DFT results

We ran r2SCAN on off-center N on the Pd site in Al₃Pd₂ [P3̄m1] (remark: not checked against measurements; a lower pair with a displaced host atom isn't counted) and found that its E_f − E_f,min for N sites, Pd-rich limit bounded by zero native defect formation energy is 0.36 eV. When off-center N on Si's site in Rh2Si [Pnma] is calculated with r2SCAN (remark: not checked against measurements), the E_f − E_f,min for N sites, Si-rich limit bounded by zero native defect formation energy is 2.24 eV and the ΔEf relative to the most stable N site (midpoint chemical potentials) is 0.14 eV. We ran PBEsol on a defect pair of an interstitial N atom and a Ca vacancy in CaSi (calcium monosilicide) [Cmcm] (remark: not checked against measurements) and found that its E_f − E_f,min for N sites, Ca-rich limit bounded by zero native defect formation energy is 3.12 eV, its E_f − E_f,min for N sites, Si-rich limit bounded by zero native defect formation energy is 0.57 eV and its ΔEf relative to the most stable N site (midpoint chemical potentials) is 1.85 eV. When a defect pair of an interstitial N atom and a Mo vacancy in MoAl₅ [R3̄c] is calculated with RPBE (remark: not checked against measurements; probably only metastable against splitting into two defects), the E_f − E_f,min for N sites, Al-rich limit bounded by zero native defect formation energy is 0.54 eV, the E_f − E_f,min for N sites, Mo-rich limit bounded by zero native defect formation energy is 3.00 eV and the ΔEf relative to the most stable N site (midpoint chemical potentials) is 1.77 eV.